Calculated properties

reaction NbCp(CO)4(g) + 2 SiCl4(g) + 29/6 H2(g) → NbSi2(s) + 5/3 CH3CCH(g) + 4 CO(g) + 8 HCl(g)
functional: ωB97M(2) with measured sublimation enthalpies and rev-vdW-DF2's formation energy of the solid
remark: the same calculation in ωB97M-V missed its lab check
enthalpy change of the reaction at 298 K: 8.67 eV

tetragonal (P42/nmc) ZrO2:Al with Al at a cation-site fraction of 6.25% and compensating V_O at an O-site fraction of 1.56%, clamped to the polar phase's (111) plane at -3% biaxial strain, in its own lowest orientation, one quasi-random Zr30Al2O63 cell
functional: DFT (LDA)
remark: the same calculation in r2SCAN+rVV10 missed its lab check
energy relative to the antipolar Pbca film: -55.2 meV per formula unit

V_O in a-In-Zn-O (In:Zn = 1:1), 26 sampled sites that can trap electrons, Fermi level at the conduction band minimum
functional: DFT-r2SCAN
remark: a learned potential made the glass; not checked against measurements
fraction of sites with stable charge state +2: 92 %
fraction of sites with stable charge state 0: 8 %

(311) twin boundary in MnP-type NiSi
functional: DFT-r2SCAN
remark: not checked against measurements; the cut leaves faces that lie above the crystal's plain ones
interfacial work of separation: 3.30 J/m²

unimolecular gas-phase decomposition of GeF3(OH) to GeF3 + OH
functional: CCSD(T)//ωB97X-D3(BJ)
remark: not checked against measurements
dissociation energy at 0 K: 4.57 eV

Si0.5Ge0.5(100) (2×1) reconstruction with one Cl on each atom of the dimers, etch step (*Si)2(*SiCl)GeCl + Cl2(g) → (*Si)2GeCl2 + *SiCl2 (Cl2 breaking the Ge-Si dimer bond), at a site where one Ge atom starts bonded to Cl at 2.16, Si at 2.40, Si at 2.41, Si at 2.46 Å, 1.22 nm² cell
functional: r2SCAN+rVV10
remark: one random arrangement of the alloy
zero-point correction to the activation barrier from the adsorbed state: -0.01 eV
ZPE correction to the transition-state energy (vs. separated reactants): 0.00 eV
change in zero-point energy on adsorption, before reaction: 0.01 eV
ΔE_ZPE for the reaction, from isolated reactants to product: 0.04 eV

Si in place of C close to the boundary between the SiO2 film and the 4H-SiC(11-20) substrate, 0.3 Å into the 4H-SiC from interface 2, at a site bonded to 1 O + 3 Si, Fermi level at the VBM of 4H-SiC, against Si and graphite
functional: DFT-r2SCAN
remark: one site in one model; includes a wider rearrangement of the stack; not checked against measurements
E^f (q = -2): 7.09 eV

gaseous InMe2(NEtMe), name: (ethylmethylamido)dimethylindium
functional: ωB97M-V//ωB97X-D3(BJ)
root-mean-square radius of the excess electron's orbital at the optimized anion geometry: 2.4 Å

wurtzite aluminium nitride (space group #186), diffusion of Al-site Y via Al vacancies, path: the lowest for long-range travel within one plane, charge -3
functional: DFT-r2SCAN
remark: a rival form or path lies close; not checked against measurements
migration barrier at a hydrostatic volumetric strain of -1.5%: 2.852 eV
migration barrier at a hydrostatic volumetric strain of +1.5%: 2.859 eV
Em at -2% biaxial (001) in-plane strain: 2.391 eV
Em at +2% biaxial (001) in-plane strain: 3.211 eV
activation energy for migration in the most favorable orientation, uniaxially stressed along [100] to -1% strain: 2.681 eV
activation energy for migration in the most favorable orientation, uniaxially stressed along [100] to +1% strain: 2.872 eV

amorphous In-Ga-Zn-O (In:Ga:Zn = 2:2:1), Ga atom (bonded to 4 O; 2.84 Å from the defect) at interstitial H (charge +1; as a hydroxyl; nearest metals Ga at 2.4 Å, Zn at 2.6 Å, In at 2.7 Å, Ga at 2.8 Å and In at 2.9 Å)
functional: HSE06 on r2SCAN geometries
remark: such values missed their lab check; a learned potential made the glass
C_Q (e²qQ/h) of ⁷¹Ga: 23.8 MHz

reaction Sc(Me-amd)* → Sc(CH3NC(CH3)NCH2)* + H* on Sc/Si-terminated ScSi(010) (axes c < a < b), Me-amd: N,N'-dimethylacetamidinate
functional: rev-vdW-DF2
remark: this method puts whole depositions too far uphill; the program warned about an electronic state
ΔrE for separately adsorbed species: 0.11 eV

gaseous MoCp(OMe)2⁺, singlet, cation of: (cyclopentadienyl)dimethoxomolybdenum
functional: B2GP-PLYP-D3(BJ)//ωB97X-D3(BJ)
ΔE(singlet → triplet) excluding zero-point energy: 0.40 eV

otherwise H-covered Si(001)-2×1 with rebonded SB steps, reaction SiH3Cl(g) → SiH3* + Cl* (dissociative adsorption) at two neighbouring rebonded atoms at a step's foot (bare Si and bare Si), 4.73 nm² cell
functional: RPBE//r2SCAN+rVV10
remark: r2SCAN+rVV10 missed its lab check on barriers
energy barrier measured from the adsorbed state: 0.18 eV
ΔETS with reactants at infinite separation as reference: 0.34 eV
reverse barrier: 2.40 eV
ΔE‡_overall, largest rise from any state to a subsequent one: 0.34 eV

a-SiCN:H with 39 at.% H (modeled as Si36N22C28H54), reaction Si-N + HCl → Si-Cl + H-N of one molecule with one Si-N bond, at one 1.77 Å bond picked as typical, with the attacked Si bonded to 3 N and 1 C, and the leaving N to 3 Si at angles of 118° and 122° to the bond
functional: PBE0-D3(BJ) on r2SCAN+rVV10 geometries
remark: not checked against measurements; the glass is a bond-switching model; the molecule is no longer intact at the start
reactant complex energy with respect to the isolated molecule and the empty glass: -0.51 eV

CH2N on δ-Ni2Si(100), Ni-terminated, in the b < a < c axis setting
functional: rev-vdW-DF2
smallest bond length between N of the adsorbate and Si of the surface: 1.80 Å
smallest bond length between N of the adsorbate and Ni of the surface: 1.89 Å
C-H bond length of the adsorbed species: 1.10 Å
C-N bond length of the adsorbed species: 1.28 Å

4H-carborundum (space group #186), Ta at an interstitial site
functional: G0W0 from r2SCAN + r2SCAN relaxation energies
remark: a lower state may be missing; spin-orbit coupling matters here, and is left out; less sure for a partly filled d or f shell; the host's gap may be too narrow; not converged with the cell's size; not checked against measurements
(1+/2+) thermodynamic transition level above the valence band edge: 1.83 eV
(0/1+) thermodynamic transition level above the valence band edge: 2.54 eV
(1-/0) thermodynamic transition level above the valence band edge: 2.93 eV

bare cobalt(0001), reaction Ru(tmm)(CO)3 → Ru(tmm)(CO)2* + CO* (Ru(tmm)(CO)3 = tricarbonyl(trimethylenemethane)ruthenium) at a full inhibitor layer of (dimethylamino)trimethylsilane (bound by SiMe3(NMe2) → SiC5H14N* + ½ H2; 2.0 per nm²), less one molecule per cell,, 1.47 nm² cell
functional: r2SCAN+rVV10
remark: not checked against measurements; from a constrained structure, not a true saddle
ΔE‡ relative to the separated reactants: -2.96 eV
reaction barrier from the adsorbed state: 0.17 eV
TS energy on the inhibited surface relative to that on the uninhibited surface, each at its best site: -0.29 eV

reaction Ti(N(CH3)2)3(Cp)* → Ti(CH3NCH2)(N(CH3)2)2(Cp)* + H* on Al-terminated γ-TiAl(110)
functional: harmonic transition-state theory on rev-vdW-DF2
remark: this method missed its lab check on barriers
200 °C forward rate constant, log10(k/s⁻¹): 2.9
300 °C forward rate constant, log10(k/s⁻¹): 4.6
400 °C forward rate constant, log10(k/s⁻¹): 5.7
lg(k_rev/s⁻¹) at 300 °C, site-normalised, unit coverages: 3.2
log10 of the reaction probability per gas-surface collision at 300 °C: -7.2

amorphous In-Ga-Zn oxide (In:Ga:Zn = 3:1:1), O atom (bonded to 3 In and 1 Zn at 2.08 to 2.31 Å), defect-free, quenched sample 4
functional: DFT-r2SCAN
remark: such values missed their lab check; a learned potential made the glass
¹⁷O NMR quadrupolar coupling parameter C_Q: 2.69 MHz
asymmetry parameter of the nuclear quadrupole interaction: 0.20

elementary step CH3CH2CH2C* + * → CH2CH2CH2C* + H* on Ir(111)
functional: harmonic transition-state theory on r2SCAN+rVV10//rev-vdW-DF2
remark: the same calculation in rev-vdW-DF2 missed its lab check on barriers
200 °C forward rate constant, log10(k/s⁻¹): 6.8
300 °C forward rate constant, log10(k/s⁻¹): 7.7
400 °C forward rate constant, log10(k/s⁻¹): 8.3
lg(k_rev/s⁻¹) at 300 °C, site-normalised, unit coverages: 6.6

amorphous In-Ga mixed oxide with a molar In-to-Ga ratio of 1:1, Ga atom (bonded to 4 O; 3.16 Å from the defect) at interstitial H (charge +1; as a hydroxyl; nearest metals In at 2.6 Å, Ga at 2.8 Å, In at 2.8 Å, Ga at 3.0 Å and Ga at 3.0 Å)
functional: LAK on r2SCAN geometries
remark: such values missed their lab check; a learned potential made the glass
C_Q (e²qQ/h) of ⁷¹Ga: 19.7 MHz

hydroxylated HfO2 (monoclinic) (-111), 2.3 terminal + 2.3 bridging OH/nm^2, reaction O-H* + SiH2(NEt2)2 → O-SiH2(NEt2)* + HNEt2 (first ligand exchange), 1.31 nm² cell
functional: r2SCAN+rVV10
remark: not checked against measurements; the by-product is still bonded; the reference surface relaxed to a lower form
energy of reaction from isolated reactants to adsorbed products, before any product desorbs: -1.30 eV
desorption energy of the gas-phase product: 1.04 eV

the gas-phase reaction GeCpCl3 → GeCl3 + Cp
functional: a collision-limit estimate on r2SCAN-D4//PBE0-D3(BJ)
remark: not checked against measurements
log10 k∞ (s⁻¹), upper bound, 200 °C: -5.1
log10 k∞ (s⁻¹), upper bound, 300 °C: -0.8
log10 k∞ (s⁻¹), upper bound, 400 °C: 2.3

amorphous In-Ga-Zn-O (In:Ga:Zn = 2:3:1), O atom (bonded to 3 Ga; 3.64 Å from the defect) at interstitial H (charge +1; as a hydroxyl; nearest metals Ga at 2.4 Å, In at 2.4 Å, Zn at 2.5 Å, Ga at 2.6 Å and Ga at 2.9 Å)
functional: HSE06 on r2SCAN geometries
remark: such values missed their lab check; a learned potential made the glass
¹⁷O NMR quadrupolar coupling parameter C_Q: 4.78 MHz

amorphous Ta2O5 with 4.7 OH per 100 Å² of surface, reaction O-H* + Hf(NMe2)4 → O-Hf(NMe2)3* + HNMe2 (Hf(NMe2)4 = tetrakis(dimethylamido)hafnium) at a full inhibitor layer of acetylacetone (enol) (bound by Hacac + OH* → C5H7O2* + H2O; 3.1 per nm²), 1.27 nm² cell
functional: rev-vdW-DF2//r2SCAN+rVV10
remark: not checked against measurements; from a constrained structure, not a true saddle; one patch of a glass that a learned potential made; the slab has a lower form
ΔE‡ relative to the separated reactants: -0.20 eV
reaction barrier from the adsorbed state: 0.55 eV

rutile germanium oxide, Al at an interstitial site
functional: DD-RSH-CAM
remark: this charge state isn't settled
minimum Al–O interatomic distance in charge state +3: 1.74 Å

entrance-channel complex of the gas-phase HfCl4 + HCOOH → Hf(HCOO)Cl3 + HCl protolysis, singlet
functional: PW6B95-D3(BJ)//ωB97X-D3(BJ)
remark: not checked against measurements
298 K enthalpy referenced to the isolated reactants: -71.8 kJ mol⁻¹

β-Si3N4(0001) with 6.0 NH2 and 6.0 NH per nm², etch step (*N)2SnF2 + H2O(g) → (*N)SnF2(OH) + *NH (H2O breaking the Sn-N back bond; once the site has reacted with 1 HF; Sn in place of the reacting Si atom; the site also has a dative bond to *NH2), 1.50 nm² cell
functional: transition-state theory on r2SCAN+rVV10
remark: this method missed its lab check on barriers; a higher saddle may lie on the way
log10 of the elementary-step rate per free surface site in s⁻¹ from the gas at p = 1 Torr and T = 250 °C: -3.3
log10 of the elementary-step rate per free surface site in s⁻¹ from the gas at p = 1 Torr and T = 600 °C: -1.4
log10 of the elementary-step rate constant in s⁻¹ from the adsorbed state at T = 25 °C: -7.1
log10 of the elementary-step rate constant in s⁻¹ from the adsorbed state at T = 250 °C: 0.8
log10 of the elementary-step rate constant in s⁻¹ from the adsorbed state at T = 600 °C: 5.0

(In, Y)-codoped w-AlN with In on 4.17% and Y on 4.17% of cation sites, stress-free, one quasi-random Al44In2Y2N48 cell, single domain
functional: DFT (LDA)
remark: not checked against measurements
33 component of the piezoelectric stress tensor e: 1.70 C/m2
31 component of the piezoelectric stress tensor e: -0.68 C/m2
15 component of the piezoelectric stress tensor e: -0.38 C/m2
e31,f: -1.27 C/m2

TiN(111)/a-HfO2/TiN(111) stack with 5.2 excess O nm⁻² and an interstitial H, 0.9 Å from the electrode's outer plane at interface 1, 8.6×10¹³ per cm²
functional: DFT-r2SCAN
remark: one site in one model; includes a wider rearrangement of the stack; only its sign was checked against measurements
change in the barrier to electrons at the gate electrode (positive when the effective work function goes up): 0.25 eV

gas-phase electron-impact dissociative ionization SnF(NH2)3 + e⁻ → F⁺ + Sn(NH2)3 + 2e⁻
functional: CCSD(T)//ωB97X-D3(BJ)
remark: not checked against measurements
0 K thermochemical threshold energy: 22.43 eV

an O vacancy with added 2 Cl near the interface of amorphous SiO2 on amorphous InGaZnO4, 0.8 Å into the amorphous InGaZnO4 from interface 1
functional: DFT-r2SCAN
remark: one site in one model; a lower structure may be missing; includes a wider rearrangement of the stack; not checked against measurements
binding energy of 2 Cl relative to free atoms (positive = bound), with the Fermi level at midgap of amorphous InGaZnO4: 3.35 eV
binding energy of 2 Cl relative to free atoms (positive = bound), with the Fermi level at the conduction band minimum of amorphous InGaZnO4: 4.86 eV